DFT results

RPBE + transition-state theory with r²SCAN vibrations predicts that Pd₂Si (P6̄2m) (stoichiometric composition) (remark: the same calculation in r2SCAN missed its lab check on diffusion in compounds; the crystal distorts easily, so it may depend on the cell; a lower path may exist) has an E_a of Pd net-transport diffusivity (not tracer) at 300 °C, ∥ c of 1.53 eV.

RPBE + transition-state theory with r²SCAN vibrations gives Pd₂Al₃ (P3̄m1) (0.2 at.% Al-rich) (remark: the same calculation in r2SCAN missed its lab check on diffusion in compounds; a lower path may exist) an Arrhenius activation energy of the basal-plane mass-transport diffusion coefficient of Pd (not the tracer coefficient) at 300 °C of 2.64 eV, a base-10 logarithm of the in-plane (basal) diffusion coefficient of Pd for net transport rather than tracer motion, in cm²/s, at 100 °C of -32.7, a base-10 logarithm of the in-plane (basal) diffusion coefficient of Pd for net transport rather than tracer motion, in cm²/s, at 300 °C of -21.5 and a base-10 logarithm of the in-plane (basal) diffusion coefficient of Pd for net transport rather than tracer motion, in cm²/s, at 400 °C of -18.0.

RPBE + transition-state theory with r²SCAN vibrations gives PdSi (Pnma) (0.2 at.% excess Si) (remark: the same calculation in r2SCAN missed its lab check on diffusion in compounds; a lower path may exist) a -d ln D/d(1/k_BT) at 300 °C, D being the net-transport (not tracer) diffusivity of Pd along a of 2.04 eV, a log₁₀(D_a / cm² s⁻¹) for net Pd transport at 100 °C (non-tracer) of -29.9, a log₁₀(D_a / cm² s⁻¹) for net Pd transport at 300 °C (non-tracer) of -20.7 and a log₁₀(D_a / cm² s⁻¹) for net Pd transport at 400 °C (non-tracer) of -18.0.